Simulation summary

fluorine substituting for oxygen in amorphous InGaZnO4 with a low density of 5.53 g/cm³, at an O site originally bonded to Zn at 1.98 Å, In at 2.15 Å, In at 2.40 Å, In at 2.40 Å, Fermi level at the conduction band minimum, against ½F2 and ½O2 | HISS (remark: a learned potential made the glass; not checked against measurements; one site in one model) | formation energy in charge state +1 -1.49 eV | formation energy in charge state -1 -0.50 eV
Rh(cod)Cp adsorbed on Rh(211), cod: 1,5-cyclooctadiene | rev-vdW-DF2 (remark: this method missed its lab check) | formation energy (against Rh(cod)Cp(g)) -3.16 eV | formation energy relative to Rh(s), CH4(g) and H2(g) 10.77 eV
F on O's site in amorphous In-Ga oxide (In:Ga = 2:1), at an O site originally bonded to In at 2.16 Å, In at 2.17 Å, In at 2.25 Å, In at 2.30 Å, Fermi level at the conduction band minimum, against ½F2 and ½O2 | HISS (remark: a learned potential made the glass; not checked against measurements; one site in one model; may include the glass's own relaxation; includes a lasting rearrangement of the glass) | formation energy in charge state -1 1.07 eV
AlH* on Al-terminated θ-CuAl2(001) | RPBE//rev-vdW-DF2 (remark: the same calculation in rev-vdW-DF2 missed its lab check) | reaction energy for formation from Al(s) and H2(g) 0.04 eV
CCHCHC(C)CCHO/Ru(0001) | optB88-vdW//rev-vdW-DF2 (remark: the same calculation in rev-vdW-DF2 missed its lab check) | E_f [CH4(g)/H2O(g)/H2(g) reference] 7.56 eV
CCCHCHCHCHCHO/Cu(111) | optB88-vdW//rev-vdW-DF2 (remark: the same calculation in rev-vdW-DF2 missed its lab check) | E_f [CH4(g)/H2O(g)/H2(g) reference] 9.82 eV
SiCl2CH3* on Si-terminated CoSi2(111) | rev-vdW-DF2 (remark: this method missed its lab check) | ΔE_f [CH4(g)/SiH4(g)/HCl(g)/H2(g) reference] -2.48 eV
single O2 molecule in an interstitial position in amorphous 1:5 Ga-Zn oxide, at a site beside a void where it rests at charge 0 as a triplet O2 molecule, with O bonded to no metal, and O bonded to Zn at 2.47 Å, Fermi level at the conduction band minimum, against O2 gas | HISS (remark: a learned potential made the glass; not checked against measurements, and a related check on crystals missed; without dispersion; one site in one model) | formation energy in charge state 0 1.18 eV | formation energy in charge state -1 -0.25 eV
H_i defect in amorphous In-Ga oxide, cation ratio In:Ga = 1:1, mean over sites, Fermi level at the conduction band minimum, against ½H2 | HSE06 (relaxed in HSE06) (remark: a learned potential made the glass; not checked against measurements) | formation energy in charge state +1 -0.70 eV | defect formation energy ΔE_f(q = -1) with q = -1 limited to hydride geometries 1.14 eV
CH3C(CH2)(CH3)NH2 adsorbed on Mo(110) | optB88-vdW//rev-vdW-DF2 (remark: the same calculation in rev-vdW-DF2 missed its lab check) | E_f [CH4(g)/NH3(g)/H2(g) reference] 1.40 eV
CH3C(CH3)OH/Ir(111) | optB88-vdW//rev-vdW-DF2 (remark: the same calculation in rev-vdW-DF2 missed its lab check) | E_f [CH4(g)/H2O(g)/H2(g) reference] 1.57 eV
substitutional F at the O site in a-InGaZnO with In:Ga:Zn = 4:2:3, at an O site originally bonded to Ga at 1.80 Å, Zn at 1.89 Å, In at 2.14 Å, Fermi level at the conduction band minimum, against ½F2 and ½O2 | HSE06 (remark: a learned potential made the glass; not checked against measurements; one site in one model) | formation energy in charge state +1 -0.62 eV
interstitial Cl in amorphous Ga-Zn oxide (Ga:Zn = 2:1), at a site where it rests at charge -1 as a chloride ion, with Cl bonded to Zn at 2.32 Å, Zn at 2.73 Å, Fermi level at the conduction band minimum, against ½Cl2 | DD-PBE0 (remark: a learned potential made the glass; not checked against measurements; one site in one model) | formation energy in charge state -1 -2.12 eV
Ru-Ti compound RuTi [Pm-3m], neutral ruthenium vacancy defect (VRu) | optB86b-vdW on r2SCAN geometries (remark: not checked against measurements) | formation energy with μ_Ru = E_bulk(Ru) 2.67 eV
cyclo[CH2CH2CH2CH2CH2CH] adsorbate on the Si-terminated (110) surface of Mo3Si | RPBE//rev-vdW-DF2 (remark: the same calculation in rev-vdW-DF2 missed its lab check) | E_f (vs. CH4(g), H2(g)) 5.55 eV
H_i defect in amorphous In-Ga oxide, cation ratio In:Ga = 1:2, mean over 6 sites with 2 In around the site, Fermi level at the conduction band minimum, against ½H2 | HSE06 (remark: a learned potential made the glass; not checked against measurements) | defect formation energy ΔE_f(q = -1) with q = -1 limited to hydride geometries 0.94 eV
substitutional F at the O site in a-InGaZnO with In:Ga:Zn = 3:1:2, at an O site originally bonded to Ga at 1.80 Å, In at 2.07 Å, In at 2.24 Å, Fermi level at the conduction band minimum, against ½F2 and ½O2 | DD-PBE0 (remark: a learned potential made the glass; not checked against measurements; one site in one model) | formation energy in charge state +1 -0.91 eV
interstitial O in amorphous Ga2O3, at a site where it rests at charge 0 as a peroxide ion, with O bonded to Ga at 1.95 Å, Ga at 1.97 Å, and O bonded to Ga at 1.91 Å, Ga at 2.03 Å, Fermi level at the conduction band minimum, against ½O2 | HISS (remark: a learned potential made the glass; not checked against measurements, and a related check on crystals missed; one site in one model) | formation energy in charge state 0 0.88 eV | formation energy in charge state -2 -3.00 eV
AlH2Cp adsorbed on Al/Ir-terminated IrAl(110) | rev-vdW-DF2 (remark: this method missed its lab check; a bond is so stretched that an adsorbate may be little more than its pieces) | formation energy (against AlH2Cp(g)) -4.06 eV | formation energy relative to Al(s), CH4(g) and H2(g) 2.53 eV
cyclo[CH2CH2CH2CH2CH]* on Si-terminated hexagonal MoSi2(10-11) | RPBE//rev-vdW-DF2 (remark: the same calculation in rev-vdW-DF2 missed its lab check) | E_f (vs. CH4(g), H2(g)) 4.65 eV
one added water molecule (whole or as two hydroxyls) in amorphous In-Zn oxide (In:Zn = 2:1), at a site beside a void where it rests at charge 0 as two hydroxyls, with O bonded to Zn at 1.94 Å, In at 2.24 Å, and O bonded to Zn at 2.10 Å, In at 2.21 Å, In at 2.25 Å, Fermi level at the conduction band minimum, against water vapour | HSE06 (remark: a learned potential made the glass; not checked against measurements, and a related check on crystals missed; without dispersion; one site in one model) | formation energy in charge state 0 -2.12 eV
Al(CH3CH(CH2)CH3)3Br adsorbed on Al-terminated Al3Ta(110) | optB88-vdW//rev-vdW-DF2 (remark: the same calculation in rev-vdW-DF2 missed its lab check) | E_form using solid Al and HBr, CH4 and H2 gases as references 4.38 eV